| Formula | Space group | Case | Theory | Result |
|---|---|---|---|---|
| NiO | #166 | under uniaxial strain of -3% in the [1-100] direction, other dimensions fixed | PET-OMat-S (machine-learned potential) | highest zone-center phonon frequency of the computed cell 543.8 cm-1; strain energy 8.231 meV/atom; stress along the uniaxial loading direction (positive for tension) -9.570 GPa |
| Al4GaN3O3 | #25 | - | r2SCAN meta-GGA | highest zone-center phonon frequency of the computed cell 1025 cm-1; formation energy referenced to the Pmm2 phases of Al5N3O3 and Ga5N3O3 -40.36 meV/atom |